DFT results

- Al on Ga's site with added H near the interface of amorphous SiO2 on β-Ga2O3(-201), 2.5 Å deep, β-Ga2O3 side of interface 1: HSE06 (remark: one site in one model; a metastable level; involves a charge at which the stack's own anions bond to each other; its depth differs with its charge; this method missed its lab check) defect transition energy (+3/+2) measured upward from the top of the β-Ga2O3 valence band 1.38 eV